formula; symmetry; case; method; remark; result
Mo3Si; Pm-3n; randomly placed interstitial N atoms, 6.2 per 100 lattice sites; DFT (PBEsol); -; "shortest distance from N to the nearest N 2.60 Å; shortest distance from N to the nearest Si 1.69 Å; shortest distance from N to the nearest Mo 1.99 Å; shortest distance from Si to the nearest Si 3.65 Å; shortest distance from Si to the nearest Mo 2.41 Å; shortest distance from Mo to the nearest Mo 2.33 Å"
IrAl; Pm-3m; randomly placed interstitial N atoms, 11.8 per 100 lattice sites, begun on the site that a learned potential chose; DFT (PBEsol); "the interstitials may not be on their most stable site; many interstitials left their starting site"; "shortest distance from N to the nearest N 2.52 Å; shortest distance from N to the nearest Al 1.79 Å; shortest distance from N to the nearest Ir 1.96 Å; shortest distance from Al to the nearest Al 2.66 Å; shortest distance from Al to the nearest Ir 2.36 Å; shortest distance from Ir to the nearest Ir 2.70 Å"
amorphous phase of Ru45Mo30N25; -; quenched from the melt; DFT (PBEsol); a learned potential made the glass; "shortest distance from N to the nearest N 2.47 Å; shortest distance from N to the nearest Mo 1.92 Å; shortest distance from N to the nearest Ru 1.91 Å; shortest distance from Mo to the nearest Mo 2.58 Å; shortest distance from Mo to the nearest Ru 2.38 Å; shortest distance from Ru to the nearest Ru 2.37 Å"
amorphous phase of Ru45Al30N25; -; quenched from the melt; DFT (PBEsol); "its elements have begun to separate, so it may depend on the cell's size; not fully relaxed; a learned potential made the glass"; "shortest distance from N to the nearest N 2.58 Å; shortest distance from N to the nearest Al 1.80 Å; shortest distance from N to the nearest Ru 1.90 Å; shortest distance from Al to the nearest Al 2.47 Å; shortest distance from Al to the nearest Ru 2.37 Å; shortest distance from Ru to the nearest Ru 2.34 Å"